Computed values

ScLu3Ge4 (space group Cm, No. 8), -2% (010) biaxial strain by r²SCAN (remark: doubtful: the average over energy may be far from the value at the Fermi level itself, and can even change the other way) => DOS within ~0.2 eV of E_F 0.426 states/eV per atom
CrMn8 (space group I4/mmm) by GGA-PBEsol => DOS within ~0.2 eV of E_F 1.348 states/eV per atom
Ga3Pd2Mg2 (space group C2/m, No. 12) by GGA-PBEsol => DOS within ~0.2 eV of E_F 0.285 states/eV per atom
6R-TaS2, -4.5% (0001) biaxial strain by rev-vdW-DF2 => DOS within ~0.2 eV of E_F 0.542 states/eV per atom, total energy per atom referenced to zero strain 64.00 meV/atom, average in-plane stress (tensile positive) -12.38 GPa
BiIn3Ni2 (space group Fmm2, No. 42) by HSE => DOS within ~0.2 eV of E_F 0.359 states/eV per atom
GaMnPd2 (space group Fm-3m, No. 225) by r²SCAN => DOS within ~0.2 eV of E_F 0.429 states/eV per atom, mean Fermi speed 7.731 10⁵ m/s, spin polarisation near the Fermi level -18.36 %, maximum local spin moment 4.100 μB
Al6Ga2Fe (space group P-62m, No. 189) by WC => DOS within ~0.2 eV of E_F 0.295 states/eV per atom, spin polarisation near the Fermi level 7.62 %, maximum local spin moment 0.460 μB
Cu8V (space group I4/mmm, No. 139) by r²SCAN (remark: not the ground state) => DOS within ~0.2 eV of E_F 0.473 states/eV per atom, spin polarisation near the Fermi level 21.22 %, maximum local spin moment 2.124 μB
RuBaO3 (space group P6_3mc, No. 186), -1.5% (10-10) biaxial strain by r²SCAN => DOS within ~0.2 eV of E_F 0.712 states/eV per atom, total energy per atom referenced to zero strain 4.381 meV/atom, average in-plane stress (tensile positive) -2.902 GPa
Hf6CdBi2 (space group P-62m) by DFT-LDA => DOS within ~0.2 eV of E_F 0.559 states/eV per atom
hexagonal Co3N, -0.8% (10-10) biaxial strain by r²SCAN => DOS within ~0.2 eV of E_F 0.923 states/eV per atom, spin polarisation near the Fermi level -66.32 %, maximum local spin moment 1.312 μB
RuPbBaGe2 (space group I4mm, No. 107) by optB88-vdW => DOS within ~0.2 eV of E_F 0.698 states/eV per atom
HfZr4CN4 (space group R3m) by r²SCAN => DOS within ~0.2 eV of E_F 0.305 states/eV per atom
Au2Pd6V (space group C2/m, No. 12) by SOGGA => DOS within ~0.2 eV of E_F 0.995 states/eV per atom, spin polarisation near the Fermi level 27.62 %, maximum local spin moment 0.662 μB
Ru2Co3Si5 (space group C2/m, No. 12) by r²SCAN => DOS within ~0.2 eV of E_F 0.271 states/eV per atom
RuZn4Cd2 (space group I4/mmm) by HSE => DOS within ~0.2 eV of E_F 0.345 states/eV per atom, G_VRH 49.14 GPa, Young's modulus E in the Hill approximation 126.0 GPa, stiffness matrix element C11 180.7 GPa, stiffness matrix element C12 34.23 GPa, stiffness matrix element C13 74.37 GPa